Calculated properties

DFT-r2SCAN gives GaN:Zr (P6_3mc, N_Zr = 6.1×10²⁰ cm⁻³, substitutional on 1.39% of the Ga sublattice) (periodic neutral impurities, r2SCAN lattice of the undoped host, spin-orbit coupling neglected) (remark: not checked against measurements) a ratio of free-electron concentration to dopant concentration of 1.

LAK on r2SCAN+rVV10 geometries gives 2H-stacked MoS₂ (P63/mmc) in which rhenium substitutes for 4.17% of the molybdenum atoms (impurity density 7.7×10²⁰ cm⁻³) (ordered uncharged dopants in a bulk layered crystal, r2SCAN+rVV10-optimized lattice of the undoped material, spin-orbit effects ignored) (remark: not checked against measurements) a ratio of free-electron concentration to dopant concentration of 1.

DFT-r2SCAN gives Ia-3 In₂O₃ with 4.8×10²⁰ Si atoms/cm³ occupying 1.56% of the In positions (charge-neutral periodic doping, site bonded to 6 oxygen atoms, cell fixed to the undoped r2SCAN lattice, dopant site symmetry -3, no spin-orbit interaction) (remark: not checked against measurements; another form is close in energy, and other methods may prefer it) a ratio of free-electron concentration to dopant concentration of 1.

LAK on r2SCAN geometries gives cubic SrTiO₃ (Pm-3m) with Nb at 6.25% of the Ti positions and a dopant density of 1.0 × 10²¹ /cm³ (periodic neutral impurities, r2SCAN lattice of the undoped host, spin-orbit coupling neglected) (remark: not checked against measurements; forms that distort the whole host were lower) a ratio of free-electron concentration to dopant concentration of 1.

HSE06 on r2SCAN geometries predicts that wurtzite CdSe (P6₃mc) with an Ga-for-Cd substitution of 6.25%, 1.1×10²¹ per cm³ (ordered neutral dopants, r2SCAN+rVV10 lattice parameters of the pristine host, spin-orbit coupling neglected) (remark: not checked against measurements; one dopant per cell can't show mixed charge states) has a ratio of free-electron concentration to dopant concentration of 1.

LAK on r2SCAN geometries predicts that α-Ga2O3 (R-3c) with Si on 3.12% of the Ga sites (1.3×10²¹ cm⁻³) (periodic array of neutral dopants, at the undoped r2SCAN lattice, no spin-orbit coupling) (remark: not checked against measurements) has a ratio of free-electron concentration to dopant concentration of 1.

LAK on r2SCAN geometries predicts that BAs (F-43m) with Ge on 3.12% of the B sites (1.1×10²¹ cm⁻³) (periodic array of neutral dopants, at the undoped r2SCAN lattice, no spin-orbit coupling) (remark: not checked against measurements) has a ratio of free-electron concentration to dopant concentration of 1.

DFT-r2SCAN predicts that MgZnO2 (Pmc21) with Si on 6.25% of the Mg sites (1.3×10²¹ cm⁻³) (ordered alloy, periodic array of neutral dopants, at the undoped r2SCAN lattice, no spin-orbit coupling) (remark: not checked against measurements) has a ratio of free-electron concentration to dopant concentration of 2.